Calculated properties

Formula; Space group; Method; Bulk modulus B [GPa]; experimental value
CuMgV2O7; No. 9; r2SCAN+U; 76; -
KNaMnO2; C2/m; r2SCAN+U; 42; -
ScRhSi2; No. 62; r2SCAN meta-GGA; 150; -
HfTe; No. 187; r2SCAN meta-GGA; 108; -
Sc2Zn3; No. 139; r2SCAN meta-GGA; 81; -
ZrCo3B2; No. 191; r2SCAN+rVV10; 268; -
CsAg3Se2; No. 12; r2SCAN+rVV10; 36; -
C15 LaNi2; -; r2SCAN meta-GGA; 110; -
HfZr5C4; No. 12; r2SCAN meta-GGA; 164; -
BaHo2NiO5; No. 71; r2SCAN+U; 150; -
TlSb; No. 12; r2SCAN meta-GGA; 21; -
Nd2Cu2Hg; P4/mbm; r2SCAN meta-GGA; 70; -
rock-salt LaTe; Fm-3m; r2SCAN meta-GGA; 58; bulk modulus = 60.6 GPa
Zn5Al2S8; I-4m2; r2SCAN+rVV10; 68; -
TiTa3B4; Pmm2; r2SCAN meta-GGA; 280; -
FeTiSbO6; No. 102; r2SCAN+U+rVV10; 221; -